DFT results

Formula	Space group	Theory	Refractive index along the a axis at 589 nm	n<sub>b</sub>(589 nm)	Index of refraction for c-polarized light (589 nm)
KLiCu<sub>2</sub>Cl<sub>4</sub>	I222, no. 23	r²SCAN+rVV10 shifted to the HSE06 gap	1.81	1.80	1.80
perovskite CaCrO<sub>3</sub>	-	r²SCAN+U shifted to the HSE06 gap	2.84	3.22	3.09